crystal	case	theory	remark	bond-averaged F-Hf ICOHP for added F atoms with Hf coordination number 2 [eV]	ICOBI-derived mean bond order of F–Hf bonds formed by added F having 2 Hf in the first coordination shell
restructured bare (001) surface of monoclinic HfO2 following exchange of 2.8 oxygen atoms per nm² for 2 F apiece	1.05 nm² supercell	r2SCAN+rVV10	from a provisional projection	-3.96	0.40